First-principles data

Crystal, Space group, System, Functional, Remark, E_surf [J/m²], observed
MoFr2OCl5(100) surface, "I4mm, tetragonal", thickness t = 14.5 Å, r²SCAN+D3(BJ)-ATM, doubtful: it includes the strain energy of another functional's geometry, 0.15, -
Hf2Ni3Cu4, C2/m, "(001) surface, 12.0 Å film", vdW-DF-C09, doubtful: it includes the strain energy of another functional's geometry, 2.26, -
Zn5AuCa6(010) surface, "Cmmm, orthorhombic", thickness t = 15.3 Å, PBEsol, -, 0.77, -
Pb3SSeTe(100) surface, "C2/m, monoclinic", thickness t = 13.0 Å, r²SCAN, -, 0.27, -
YbPdBi, F-43m, "(110) surface, 9.4 Å film", MACE-MPA-0 (machine-learned potential), -, 0.82, -
InPd2Mg3(110) surface, "P4/mmm, tetragonal", thickness t = 8.7 Å, HISS, doubtful: it includes the strain energy of another functional's geometry, 0.99, -
Ta2NiO6(100) surface, "P4_2/mnm, tetragonal", thickness t = 7.1 Å, r²SCAN, -, 1.36, -
Cu2Pd5Hf(100) surface, "I4/mmm, tetragonal", thickness t = 6.0 Å, r²SCAN, -, 1.89, -
ZrHfC(11-20) surface, "P3m1, trigonal", thickness t = 6.5 Å, SevenNet-l3i5 (machine-learned potential), -, 1.90, -
VErO4(001) surface, "I4_1/a, tetragonal", thickness t = 11.0 Å, PET-OMat-S (machine-learned potential), -, 0.64, -
CuAsO4, I41md, "(110) surface, 9.0 Å film", LDA, doubtful: it includes the strain energy of another functional's geometry, 0.75, -
hcp Au, P63/mmc, "(11-20) surface, 5.7 Å film", SevenNet-0 (machine-learned potential), -, 0.84, Au (Fm-3m): mean surface energy 1.4 J/m² (solid-vapor)